At the LDA level, the (100) facet of ordered Ta₀.₅Nb₀.₅N [Imm2] (t_film = 5.8 Å) shows a work function of 4.73 eV.

Experiment gives bulk SiO2 (quartz, P3121) a band gap of 9.0 eV (approximate). At the HSE06@PBE level, the (0001) facet of α-quartz SiO₂ (t_film = 5.4 Å) shows a calculated band gap of 5.40 eV.

At the r2SCAN+rVV10 level, the (11-20) surface of AlBN2 [P3m1] (5.7 Å film) shows an electron affinity of 2.49 eV.

According to r2SCAN+SOC, a Ti-on-Hf substitution (Ti_Hf) in Hf₂Au [I4/mmm] (biaxial ε∥ = -0.75% on (001), doping level 1/18) has a density of states within about 0.4 eV of the Fermi level of 0.427 states/eV per atom.

According to PBE+D3(BJ), a 2D form of VSnS₂Se₂ [C2/m] (1-layer slab) has a mean distance to the nearest neighbour of 2.469 Å, a height between the outermost atoms of 3.296 Å, a lattice constant a of 3.414 Å and a lattice constant b of 6.438 Å.

At the HSE06 level, a Rb-on-Ba substitution (Rb_Ba) (site 1 of 3) in Ba₅SrO₆ [C2/m] (1 out of 10) (remark: doubtful: the cells may be in different spin or electronic states, so their differences needn't come from the stated change) shows a calculated widest gap near the Fermi level of 3.365 eV, a net spin moment of the cell of 1 μB and a largest spin moment on one atom of 0.178 μB.

According to PBE0@PBE, the (112̄0) facet of NaSnP [P6₃mc] (t_film = 3.9 Å) has an electron affinity of 2.46 eV.

According to PET-MAD-S 1.6 (machine-learned potential), the (112̄0) facet of CaCd₂As₂ [P3̄m1] (t_film = 4.5 Å) has a surface energy of 0.69 J/m2.

According to PBEsol, the (010) facet of ordered In₀.₂₅Al₀.₇₅As [Cm] (t_film = 10.2 Å) has a mean distance to the nearest neighbour of 2.465 Å, a distance between the film's outermost nuclei of 8.919 Å and a shortest distance between two atoms of 2.418 Å.

At the PBE level, a film, in (111) orientation, of Cd (~13 Å thick, outermost Cd replaced by Sb) (remark: doubtful) shows a density of states within about 0.2 eV of the Fermi level of 0.447 states/eV per atom.

According to MS2, a Pb-on-Li substitution (Pb_Li) (site 1 of 2) in NaAg₃Li₄S₄ [P4̄3m] (25% Pb-doped) has a calculated widest gap near the Fermi level of 1.292 eV and a calculated gap between filled and empty levels of 0.000 eV.

According to LDA, a P-on-Ge substitution (P_Ge) in Sn₂CGe [R3m] (25% P-doped) has a density of states within about 0.4 eV of the Fermi level of 0.197 states/eV per atom.